Crystal & Space group & System & Method & Remark & p-projected spin magnetization within the atom's PAW sphere [electrons] \\
\hline
wurtzite GaN & P63mc & Pt on Ga's site, charge -1, spin 1, about C3v symmetry, nucleus: N with 3 Ga at 1.90 to 1.91 Å and 1 Pt at 2.18 Å, 2.18 Å from the atom with the most spin, mean of 3 alike & HSE06 hybrid DFT & - & 0.121 \\
monoclinic ZrO2 & P21/c & Al on Zr's site next to a vacancy of O, charge +2, spin 1/2, on the O site with 3 Zr at a mean 2.09 Å, about C1 symmetry, nucleus: O with 3 Zr at 2.07 to 2.16 Å, 2.76 Å from the atom with the most spin & HSE06 hybrid DFT & - & 0.017 \\
monoclinic HfO2 & P21/c & C on O's site next to Zr on Hf's site, charge +1, spin 1/2, on the O site with 3 Hf at a mean 2.08 Å, about C1 symmetry, nucleus: O with 2 Hf at 2.04 to 2.13 Å and 1 Zr at 2.10 Å, 2.74 Å from the atom with the most spin & HSE06 hybrid DFT & - & 0.018 \\
ordered Hf$_{0.5}$Zr$_{0.5}$O$_2$ & Pc & substitutional Mn impurity at the Hf site, polar orthorhombic phase, Hf and Zr in alternate (001) planes, charge 0, spin 3/2, about C1 symmetry, nucleus: O with 1 Mn at 2.05 Å, 2 Zr at 2.15 to 2.41 Å and 1 Hf at 2.29 Å, 2.05 Å from the atom with the most spin & HSE06 hybrid DFT & - & -0.029 \\
alpha-quartz GeO$_2$ & - & substitutional N impurity at the O site paired with a substitutional N impurity at the O site, charge -1, spin 1/2, about C1 symmetry, nucleus: N with 2 Ge at 1.75 Å, part of the defect, 2.83 Å from the atom with the most spin & HSE06 hybrid DFT & this charge is never the stable one & 0.065 \\